Computed values

At the MACE-MPA-0 (machine-learned potential) level, Zr4Ta4AgAu3 (space group I4mm) shows a lowest optical-branch frequency at the BZ center (negative for an imaginary mode) of 45.59 cm^-1. According to HSE, TaNb3N4 (space group Cmm2) has a calculated bandgap energy of 0.00 eV. According to HSE, TaCuGa2 (space group P4/mmm) has a cell volume per atom of 14.7 Å³/atom. At the PET-OMat-S (machine-learned potential) level, Li3Ga (space group Fm-3m) (remark: without LO-TO splitting) shows a highest phonon wavenumber at q = 0 (without LO–TO splitting) of 377 cm^-1. At the r²SCAN level, Zr2InC (space group R3m) shows a cell volume per atom of 18.4 Å³/atom. According to HSE, Na2InRhCl6 (space group R3) has a net magnetization of 0.20 μ_B/atom. According to r²SCAN, Cs3HF2 (space group P-3m1) has a cell volume per atom of 28.6 Å³/atom. At the optB86b-vdW level, Ga3SbTe2 (space group P-3m1) shows an E_form of -0.14 eV atom⁻¹. At the r²SCAN level, Hg2Zn4S3Se3 (space group P3m1) (+1% uniaxial strain along [0001]) shows a lowest optical-branch frequency at the BZ center (negative for an imaginary mode) of 21.24 cm^-1. At the GGA-PBEsol level, CsNaOsO4 (space group I-4) (remark: doubtful: two programs disagree under PBEsol) shows a CBM effective mass of 3.62 m_0. At the GGA-PBEsol level, CuNiSb (space group F-43m) shows a lowest optical-branch frequency at the BZ center (negative for an imaginary mode) of 149.0 cm^-1, an electron-phonon coupling strength λ of 0.336 and a mean free path of electrons at 300 K of 10.66 nm. According to r²SCAN, AgGaSiSe4 (space group I-4) has an E_form of -0.53 eV atom⁻¹. At the GGA-PBEsol level, CaGaAlTe4 (space group P4/nbm) shows a hole conductivity effective mass (directional harmonic mean) of 0.258 m_0, an arithmetic mean of the Voigt and Reuss shear moduli of 17.19 GPa, a VRH-averaged elastic modulus E of 43.46 GPa, an elastic stiffness coefficient c11 of 42.32 GPa and an elastic stiffness coefficient c12 of 25.61 GPa. At the vdW-DF-cx level, Ti3Sn (space group Pm-3m) (+0.5% uniaxial strain along [111]) shows a calculated bandgap energy of 0.00 eV. According to AM05+U, Mg3CdZn2O6 (space group P3m1) has a hole conductivity effective mass (directional harmonic mean) of 1.110 m_0. At the HSE level, Tl2HSI (space group P4mm) shows a calculated bandgap energy of 2.09 eV.